Calculated properties

1. SnPtS2Te2 (space group No. 10), under uniaxial strain of -1.2% in the [100] direction: HSE06+D3(BJ) (remark: doubtful: the gap is so narrow that the bands may be crossed or inverted) computed VBM–CBM gap 0.1 eV
2. Rh3MgIn2 (space group No. 164): optB88-vdW electronic density of states near the Fermi level (within about 0.4 eV) 0.296 states/eV per atom